| Formula | Space group | Case | Method | Remark | Result |
|---|---|---|---|---|---|
| α-Al2O3 | R-3c | carbon–yttrium complex (C_O–Y_Al), charge +1, spin 1/2, about C1 symmetry, nucleus: O with 3 Al at 1.83 to 2.12 Å and 1 Y at 2.22 Å, 2.57 Å from the atom with the most spin | DD-PBE0 on HSE06 geometries | a lower, rearranged state exists | isotropic hyperfine parameter a for ¹⁷O -16.8 MHz; A_dip(¹⁷O) (A∥ = A_iso + 2A_dip) -6.94 MHz; eQV_zz/h at the ¹⁷O nucleus 2.80 MHz; ∫(ρ↑ − ρ↓) dV over the atom's Voronoi cell 0.043 electrons |
| baddeleyite-type HfO2 | - | zirconium–nitrogen complex (Zr_Hf–N_i), charge 0, spin 1/2, about C1 symmetry, nucleus: O with 1 N at 1.38 Å, 2 Hf at 2.16 to 2.22 Å and 1 Zr at 2.32 Å, 1.38 Å from the atom with the most spin | PBEsol on HSE06 geometries | this charge is never the stable one | isotropic hyperfine parameter a for ¹⁷O -9.50 MHz; A_dip(¹⁷O) (A∥ = A_iso + 2A_dip) -36.6 MHz; eQV_zz/h at the ¹⁷O nucleus -8.84 MHz; ∫(ρ↑ − ρ↓) dV over the atom's Voronoi cell 0.205 electrons |
| monoclinic ZrO2 | - | carbon–scandium complex (C_O–Sc_Zr), charge 0, spin 1/2, on the O site with 3 Zr at a mean 2.09 Å, about C1 symmetry, nucleus: O with 4 Zr at 2.12 to 2.30 Å, 2.64 Å from the atom with the most spin | r2SCAN on HSE06 geometries | this charge is never the stable one; in a test radical the isotropic part was over 25% off the all-electron value | isotropic hyperfine parameter a for ¹⁷O -21.7 MHz; A_dip(¹⁷O) (A∥ = A_iso + 2A_dip) -5.15 MHz |